DFT results

[r²SCAN+rVV10 with HSE06 band edges] Hf3ZrS8 in R-3m, Al substituting for Zr: unpaired electrons (charge +1) = 0.00, unpaired electrons (charge 0) = 1, unpaired electrons (charge -1) = 0.00
[r²SCAN] β-Si3N4, P_i diffusion, singly positive: migration barrier (along [0 0 1]) = 0.34 eV
[r²SCAN] stillwellite-type CaBPO5, (10-10) face, top layer O (out of CaO), then O, P, Ca (out of CaO) and O: outer atoms move out from slab middle (O) = -0.23 Å
[r²SCAN] Ti4C3N in R-3m, neutral Ti-site vacancy, 6c site (0, 0, 0.12), under Ti-rich conditions: unrelaxed formation energy = 7.26 eV, change of net moment = 0.0 μB